DFT results

Within rVV10, PdWS2Se2 [Cm] is found to have a mean distance from the Pd site to its 6 nearest neighbours of 2.576 Å. Within r²SCAN+rVV10, PdN6H12O4 [C2/m] (remark: doubtful: the cells may be in different spin or electronic states, so their differences needn't come from the stated change) is found to have a mean distance from the Pd site to its 6 nearest neighbours of 2.245 Å. Within GGA-PBEsol, PdZrGeSi [Pm] is found to have a mean distance from the Pd site to its 6 nearest neighbours of 2.565 Å. PdIr2TiSi4 [Pm] was studied in GGA-PBEsol, where its mean distance from the Pd site to its 6 nearest neighbours equals 2.518 Å.